DFT results

Within r²SCAN+U shifted to the HSE06 gap, HgCoPuO6 (P-31c) is found to have a computed absorption edge offset above E_g of 0.21 eV, a direct optical absorption onset E_onset at 10 μm⁻¹ of 2.59 eV, an α at 589 nm (direct transitions only) of 0.28 per μm and a limiting efficiency of a 0.5-micrometre-thick solar cell based on the direct absorption spectrum of 17.2 %. Within r²SCAN+rVV10 shifted to the HSE06 gap, NaBaNbSe4 (P21/m) is found to have a computed absorption edge offset above E_g of 0.30 eV, a direct optical absorption onset E_onset at 10 μm⁻¹ of 2.74 eV, an α at 589 nm (direct transitions only) of 0.00 per μm and a limiting efficiency of a 0.5-micrometre-thick solar cell based on the direct absorption spectrum of 11.1 %. Within r²SCAN shifted to the HSE06 gap, K2RuBr2F4 (C2/m) is found to have a computed absorption edge offset above E_g of 0.14 eV, a direct optical absorption onset E_onset at 10 μm⁻¹ of 2.13 eV, an α at 589 nm (direct transitions only) of 6.6 per μm and a limiting efficiency of a 0.5-micrometre-thick solar cell based on the direct absorption spectrum of 8.1 %. Within r²SCAN+rVV10 shifted to the HSE06 gap, Tl3Pm2ErTe6 (C2/m) (remark: 4f levels left out) is found to have a computed absorption edge offset above E_g of 1.28 eV, a direct optical absorption onset E_onset at 10 μm⁻¹ of 2.73 eV, an α at 589 nm (direct transitions only) of 0.16 per μm and a limiting efficiency of a 0.5-micrometre-thick solar cell based on the direct absorption spectrum of 6.2 %.